Calculated properties

DD-PBE0 on HSE06 geometries predicts that the Mg_Hf-Zr_Hf associate in monoclinic hafnium dioxide (charge -1, spin 1/2, about C1 symmetry, nucleus: O with 2 Hf at 2.16 to 2.23 Å and 1 Mg at 2.17 Å, with the most spin) (remark: this charge is never the stable one) has a Fermi contact hyperfine coupling a_iso of ¹⁷O of -42.1 MHz, an axial component of the ¹⁷O hyperfine tensor, (A∥ − A_iso)/2 of -125 MHz, a C_Q(¹⁷O) of -14.8 MHz and a local spin population from Voronoi analysis of 0.854 electrons.